Task: estimate the r2SCAN meta-GGA result for Mg on Si's site at the C core of the basal 90° Shockley partial in SiC in P63mc (4H polytype, Burgers vector 1/3⟨1-100⟩, line along ⟨11-20⟩, glide plane (0001), core structure: glide set, with the double-period reconstruction, one defect per 12.3 Å of line).
Answer: distance from Mg to its nearest atom (at the core, charge -1) 2.12 Å, Löwdin charge of Mg (at the core, charge -1) 1.56 e, Hirshfeld moment of Mg (at the core, charge -1) 0.05 μB, distance of its best site from the core's centre (charge -1) 0.8 Å and excess Voronoi volume of its best site in the clean core (charge -1) 5.9 %

Task: estimate the r2SCAN meta-GGA result for Mg on Ga's site at the Ga core of the Frank partial of vacancy type in GaAs in F-43m (Burgers vector 1/3⟨111⟩, line along ⟨110⟩, fault plane (111), lowest core structure found, one defect per 16.0 Å of line).
Answer: distance from Mg to its nearest atom (at the core, charge -1) 2.59 Å, Löwdin charge of Mg (at the core, charge -1) 1.41 e, distance of its best site from the core's centre (charge -1) 5.4 Å and excess Voronoi volume of its best site in the clean core (charge -1) 13.6 %

Q: What does r2SCAN meta-GGA give for interstitial Mg at the perfect basal screw dislocation in AlN in P63mc (Burgers vector 1/3⟨11-20⟩, line along ⟨11-20⟩, core structure: shuffle set, in the middle of a six-membered ring, one defect per 12.4 Å of line)?
A: The distance from Mg to its nearest atom (at the core, charge +1) is 1.90 Å, the Löwdin charge of Mg (at the core, charge +1) is 1.68 e, the distance of its best site from the core's centre (charge +1) is 1.3 Å and the excess Voronoi volume of its best site in the clean core (charge +1) is 2.0 %.